Calculations on an O atom (bonded to 2 Si at 1.61 to 1.68 Å with an angle of 134°; 3.3 Å from the defect's centre; 0.8 Å into the amorphous SiO2 from the interface) at a Si dangling bond (backed by three Si) (charge -1; 0.5 Å into the Si0.75Ge0.25 from the interface) in a stack of SiO2 on Si0.75Ge0.25(001) strained to Si with HSE06 (remark: one small model of the interface; the alloy is an ordered stand-in) yield a q_IAO(O) in the ground state of -0.90 e.

Calculations on the etch step (*O)SiF3 + HCl(g) → *OH + SiClF3(g) (HCl breaking the last Si-O back bond; once the site has reacted with 2 HF) on amorphous SiO2 with 4.1 F per nm² (at the Si that starts bonded to F at 1.56, F at 1.57, F at 1.57 and O at 1.60 Å, whose 1.60 Å bond breaks, 1.45 nm² cell) with HSE06-D3(BJ)//r2SCAN+rVV10 (remark: one edge is a state of the slab's back; one patch of a glass that a learned potential made; one site of one small amorphous model; the surface is metastable, as it has a lower form) yield a calculated Eg of the thin slab before reaction, surface states included of 7.71 eV, a highest occupied orbital energy of the initial slab on the absolute vacuum scale of -9.67 eV, a lowest unoccupied orbital energy of the initial slab on the absolute vacuum scale of -1.96 eV, a calculated transition-state bandgap of the thin slab with surface states of 7.34 eV, a calculated thin-slab band gap including surface states after the reaction step and removal of any gaseous product of 7.61 eV and an E_HOMO of the reacted slab (E_vac = 0, any gas product removed) of -9.44 eV.

With r2SCAN+rVV10, we obtain for the reaction C(CH3)3* → H* + CH2C(CH3)2(g) (β-hydride elimination; the group's β H atom goes to a surface As atom that is two bonds from its site) at the two atoms of one dimer (As-C(CH3)3 and bare As) on otherwise clean GaAs(001)-c(4×4)β (the dimer is the middle one of its block, 1.28 nm² cell) (remark: not checked against measurements; a higher saddle may lie on the way; other bonds change too; the saddle covers only part of the step) an Ea,rev (from adsorbed products) of 0.50 eV.

With CCSD(T)//ωB97X-D3(BJ), we obtain for the ZrCl3 + GeH3Cl abstraction channel of the gas-phase ZrCl4 + GeH3 reaction (remark: the same calculation in ωB97M-V missed its lab check on activation energies; the saddle lies below the separated products; its basis overbinds saddles with such heavy atoms, so the barrier is probably too low) a doublet TS enthalpy relative to isolated reactants (T = 298 K) of 51.3 kJ/mol.